Calculated properties

orthorhombic ZrO<sub>2</sub>(100) in Pca2<sub>1</sub>, #29, thickness t = 10.5 Å / DFT (r2SCAN) / electron affinity: 3.63 eV [lab value: ZrO2 (phase not stated): electron affinity = 2.5 eV]
monoclinic ordered NaCl<sub>0.6</sub>Br<sub>0.4</sub>(100) in C2/m, #12, thickness t = 4.5 Å / DFT-PBEsol / mean distance to the nearest neighbour: 2.700 Å / distance between the film's outermost nuclei: 4.423 Å / shortest distance between two atoms: 2.630 Å